Task: estimate the HSE06 at r2SCAN's lattice result for phosphorus on the silicon site in hafnon (HfSiO₄) (charge state -1, Cs symmetry).
Answer: average P–O bond length over 3 bonds to the defect P 1.578 Å

Q: What does r2SCAN+rVV10//rev-vdW-DF2 give for adsorbed MoCl₃ on Mo(111) (remark: the same calculation in rev-vdW-DF2 missed its lab check on binding energies; some starts fell apart, so it may be short-lived)?
A: The harmonic free energy of adsorption at 10 Pa and 200 °C is -5.84 eV, the harmonic free energy of adsorption at 10 Pa and 300 °C is -5.55 eV and the harmonic free energy of adsorption at 10 Pa and 400 °C is -5.26 eV.

Task: estimate the scalar-relativistic r2SCAN result for an isolated pair of neutral Ti and Lu atoms (lowest electronic state found, positive if the Lu end is positive).
Answer: dipole moment at R = 0.3 Å 2.01 D, dipole moment at R = 0.35 Å 0.32 D, dipole moment at R = 0.4 Å 1.33 D, dipole moment at R = 0.45 Å 1.15 D, dipole moment at R = 0.5 Å 0.94 D and dipole moment at R = 0.6 Å 0.63 D

Task: estimate the optB88-vdW//rev-vdW-DF2 result for the reaction CCCCC* → CCCC* + C* on Al-terminated Al3Ta(110) (remark: the same calculation in rev-vdW-DF2 missed its lab check).
Answer: energy barrier for the surface reaction from the adsorbed initial state 1.23 eV

Task: estimate the r2SCAN-D4/SMD//B3LYP-D4 result for the silicon nitride wet-etch step in which aqueous H₃O⁺ breaks the Si-N bond of the model cluster Si(NHSiH₃)F₂-NHSiH₃ by acid hydrolysis (3 added explicit waters, c(etchant) = 1 mol/L, associative path instead of the lowest path located) (remark: this method missed its lab check; ωB97M-V's Si-N barriers are far below those from measured etch rates).
Answer: Δ‡G at 25 °C (greatest increase from the reactants or any preceding local minimum) 58.1 kJ mol⁻¹

Task: estimate the HSE06+rVV10 on r2SCAN+rVV10 geometries result for one Rh atom on free-standing pristine graphene sheet under 4% biaxial tension (remark: the same calculation in r2SCAN+rVV10 missed its lab check).
Answer: E_bind at the most favourable binding site, free-atom reference, positive when bound 1.68 eV and saddle-point energy for permeation relative to the free atom 5.09 eV

Q: What does RPBE-D3//r2SCAN+rVV10 give for Si(OEt)4 adsorbed on bare Si0.5Ge0.5(100), with buckled dimers (p(2×2)) (coverage 0.82 per nm², intact) (remark: the same calculation in r2SCAN+rVV10 missed its lab check; one random arrangement of the alloy)?
A: The energy of adsorption, negative when adsorption is favorable is -1.13 eV.

Task: estimate the DD-RSH-CAM result for Ir on Si's site in GeSi3 (P-4m2) (an ordered alloy, on the 1c site with 4 Si neighbours at a mean 2.36 Å) (remark: a charge may not be stable; unreliable, as a larger cell changes the relaxation energy greatly; this method missed its lab check on levels).
Answer: structural relaxation energy after a defect of charge 0 captures a hole 0.21 eV and ⟨ħω⟩ (h⁺ capture, initial q = 0) 30 meV

Task: estimate the ωB97M-V without VV10//ωB97X-D3(BJ) result for gaseous GeMe3(OAc) (name: (acetato)trimethylgermane) (remark: not checked against measurements).
Answer: rotationally averaged electronic polarisability in the static limit 14.6 Å^3

Q: What does one-shot HSE06 on r2SCAN+rVV10 orbitals and geometries give for a free-standing (001) film of 2 cation layers cut from polar orthorhombic (Pca21) HfO2 (polar axis c, with 2 H2O taken up on each face per 26 Å² cell, faces named by its polarization as cut) (remark: the same calculation in r2SCAN+rVV10 missed its lab check; the film left that phase as it relaxed, and what it became depends on the search; rough, as the bare film leaves this phase)?
A: The reaction energy per H₂O taken up by the bare film (negative if exothermic) is -1.120 eV.

Task: estimate the r2SCAN+rVV10//rev-vdW-DF2 result for BH2OC(CF3)(CHC(CF3)(O)) adsorbed on Rh(111) (remark: the same calculation in rev-vdW-DF2 missed its lab check; a bond is so stretched that an adsorbate may be little more than its pieces; some starts fell apart, so it may be short-lived; the slab's lower magnetic state isn't used).
Answer: E_ad (negative = bound) -3.14 eV and ΔE_f (references: BH₃(g), H₂O(g), CH₄(g), HF(g), H₂(g)) 5.85 eV

Task: estimate the PBEsol on r2SCAN geometries result for the mean line of the regular Ta atoms inside the electrode in a stack of monoclinic HfO₂(001) sandwiched between TaN(001) electrodes (remark: one small model of the interface; the stack has a lower, rebuilt form).
Answer: RMS deviation of per-atom initial-state Ta 4f shifts from their mean 0.22 eV